Simulation summary

## HfCl<sub>4</sub>/GaN(0001) with OH and H<sub>2</sub>O on the top-layer Ga atoms in a 3:1 ratio, associative (non-dissociative) adsorption at 0.95 nm⁻²
r2SCAN+rVV10 results
remark: the slab has an unscreened polarization field; the surface is metastable, as it has a lower form; a bond of the surface opens
shortest bond from adsorbate Hf to surface O: 2.19 Å
shortest hydrogen bond (O-H···Cl, from the surface's H to the acceptor): 1.94 Å
largest change in Hf-Cl bond length on adsorption: 0.342 Å

## HfI<sub>4</sub> at the OH-terminated 4H-SiC(0001) surface, one OH per topmost Si, associative (non-dissociative) adsorption at 1.02 nm⁻²
r2SCAN+rVV10 results
remark: an idealized termination
shortest bond from adsorbate Hf to surface O: 2.29 Å
shortest hydrogen bond (O-H···I, from the surface's H to the acceptor): 2.34 Å
largest change in Hf-I bond length on adsorption: 0.276 Å

## HfF<sub>4</sub>-adsorbed hydroxylated α-Al<sub>2</sub>O<sub>3</sub> (0001) surface, 15.3 bridging OH groups/nm², associative (non-dissociative) adsorption at 0.73 nm⁻²
r2SCAN+rVV10 results
shortest bond from adsorbate Hf to surface O: 2.37 Å
shortest hydrogen bond (O-H···F, from the surface's H to the acceptor): 1.71 Å
largest change in Hf-F bond length on adsorption: 0.093 Å

## HfBr<sub>4</sub> on TiN(111) with θ(O) = 1 ML in the next N lattice positions and θ(H) = 1/3 ML on top of the O, associative (non-dissociative) adsorption at 1.08 nm⁻²
vdW-DF2 results
remark: an idealized termination
shortest bond from adsorbate Hf to surface O: 2.08 Å

## Hf(NMe2)4 adsorbed on Si0.5Ge0.5(100), with OH on each dimer's Si and H on its Ge, on alternate sides of the row, associative (non-dissociative) adsorption at 0.82 nm⁻²
r2SCAN+rVV10 results
remark: one random arrangement of the alloy; at best metastable, as a reacted form is lower in r2SCAN+rVV10
shortest bond from adsorbate Hf to surface O: 2.19 Å
shortest bond from adsorbate N to surface Si: 1.90 Å
largest change in Hf-N bond length on adsorption: 0.270 Å
largest change in C-N bond length on adsorption: 0.037 Å

## Hf(NEtMe)4 adsorbed on hydroxylated hexagonal La2O3(0001), with 10.0 OH per nm², coverage 0.83 per nm², intact
r2SCAN+rVV10 results
remark: one of several forms of this termination; the surface is metastable, as it has a lower form; a bond of the surface opens
shortest bond from adsorbate Hf to surface O: 2.20 Å
shortest hydrogen bond (O-H···N, from the surface's H to the acceptor): 1.87 Å
largest change in Hf-N bond length on adsorption: 0.121 Å
largest change in C-N bond length on adsorption: 0.010 Å

## Hf(OEt)4 adsorbed on W(110), with half a layer of O in threefold hollows (2×1), associative (non-dissociative) adsorption at 0.59 nm⁻²
vdW-DF2 results
shortest bond from adsorbate Hf to surface O: 2.19 Å

## Hf(MeCp)2Me(OMe) adsorbed on hydroxylated monoclinic HfO2(-111), with 2.3 terminal OH and 2.3 bridging OH per nm², associative (non-dissociative) adsorption at 0.76 nm⁻²
r2SCAN+rVV10 results
shortest bond from adsorbate Hf to surface O: 2.62 Å
shortest bond from adsorbate O to surface Hf: 2.14 Å
largest change in Hf-O bond length on adsorption: 0.277 Å
largest change in Hf-C bond length on adsorption: 0.072 Å
largest change in C-O bond length on adsorption: 0.032 Å